DFT results

r2SCAN+rVV10 gives a wurtzite-phase AlN(0001) capacitor with SrO-terminated SrNbO3(001) top and bottom electrodes shorted together (8 cation planes thick, cubic perovskite SrNbO3 strained to fit the film, abrupt single-domain model, at the interface that the polarization points away from) (remark: not checked against measurements; the electrode is strained by up to 5.7%; an electrode reconstructed) an areal density of N(film)–Sr(electrode) contacts of 17.3 per nm², a minimum N(film)–Sr(electrode) interatomic distance d_min of 2.47 Å, an average N–Sr contact length (N in the film, Sr in the electrode) of 2.64 Å, an areal density of Al(film)–Sr(electrode) contacts of 20.0 per nm², a minimum Al(film)–Sr(electrode) interatomic distance d_min of 2.82 Å and an average Al–Sr contact length (Al in the film, Sr in the electrode) of 3.24 Å. r2SCAN+rVV10 predicts that a wurtzite-phase AlN(0001) capacitor with SrO-terminated SrMoO3(001) top and bottom electrodes shorted together (8 cation planes thick, cubic perovskite SrMoO3 strained to fit the film, single domain, at the interface that the polarization points toward) (remark: not checked against measurements; an electrode reconstructed; an interface reacted) has an areal density of N(film)–Sr(electrode) contacts of 1.3 per nm², a minimum N(film)–Sr(electrode) interatomic distance d_min of 3.15 Å and an average N–Sr contact length (N in the film, Sr in the electrode) of 3.15 Å.